DFT-r2SCAN gives rhombohedral CdIn2TiO6 (space group R3, #146) an energy of formation of -2.15 eV per atom.
r2SCAN+U+rVV10 gives triclinic C4H8CoO7 (space group P-1, #2) a mean Bader charge (Co) of 1.49 e, a mean Bader charge (H) of 0.50 e, a mean Bader charge (C) of 0.84 e and a mean Bader charge (O) of -1.27 e.
DFT-r2SCAN predicts that TmPt2 (space group Fd-3m) has a states at Fermi level with spin-orbit coupling of 0.53 per eV per atom.
r2SCAN+SOC gives monoclinic BiHgO2Br (space group P2_1/m, #11) a valence spin splitting of 0.00 meV, a valence spin splitting coefficient α of 0.00 eV Å, a conduction spin splitting of 0.00 meV and a conduction spin splitting coefficient α of 0.00 eV Å.
DFT-r2SCAN predicts that tetragonal CrPt12Cu3 (space group P4/mmm, #123) has a log moment slope with log volume of 0.89 and a hydrostatic bulk modulus of 243 GPa.
DFT-r2SCAN gives orthorhombic Sr2CaO3 (space group Fddd, #70) a bulk modulus of 99 GPa.
r2SCAN+rVV10 gives monoclinic NaCuBr4 (space group P2_1/c, #14) a quadrupole coupling size (Cu) of 61.2 MHz and a highest NQR line (Cu) of 30.6 MHz.
DFT-r2SCAN predicts that tetragonal LaRhPdAs2 (space group P4/nmm, #129) has an electrons per atom (filled shells, La 5d) of 2.1, a band centre from the Fermi level (filled shells, La 5d) of -2.70 eV, an electrons per atom (filled shells, La 4f) of 0.2, a band centre from the Fermi level (filled shells, La 4f) of -1.88 eV, an electrons per atom (filled shells, Rh 4d) of 8.3 and a band centre from the Fermi level (filled shells, Rh 4d) of -3.08 eV.